Simulation summary

Pd3Co (space group #221)
functional: EAM (force field)
remark: without LO-TO splitting
top zone-centre optical mode: 232 cm⁻¹

Ga2ScLa (space group #123)
functional: r2SCAN meta-GGA
remark: without LO-TO splitting
top zone-centre optical mode: 201 cm⁻¹

Cu4Pd (space group #87)
functional: EAM (force field)
remark: without LO-TO splitting
top zone-centre optical mode: 231 cm⁻¹

IrRh2Pt (space group I-4m2)
functional: DFT-LDA
remark: without LO-TO splitting
top zone-centre optical mode: 235 cm⁻¹

Pt2SSe3 (space group #8), at 2 GPa
functional: rVV10
remark: without LO-TO splitting
top zone-centre optical mode: 288 cm⁻¹

L12 Ni3Mn, [001] axis strained uniaxially by -1%
functional: HSE06 hybrid DFT
remark: without LO-TO splitting
top zone-centre optical mode: 293 cm⁻¹

K2TeS2 (space group Cmc21)
functional: r2SCAN meta-GGA
remark: without LO-TO splitting
top zone-centre optical mode: 339 cm⁻¹

PtNi4 (space group I4/m), -4.5% uniaxial strain along [110], other dimensions held
functional: r2SCAN meta-GGA
remark: without LO-TO splitting
top zone-centre optical mode: 299 cm⁻¹